Simulation summary

- In2At3 (I4_1/amd): DFT (PBEsol) energy of formation -0.40 eV/atom
- Zr3MoRu2 intermetallic (P4/mmm): PET-OMAD-S (machine-learned potential) shear modulus (Hill average) 58.86 GPa, Young's modulus (Hill average) 158.0 GPa, elastic constant C11 292.1 GPa, elastic constant C12 112.8 GPa, elastic constant C13 101.4 GPa, elastic constant C33 289.6 GPa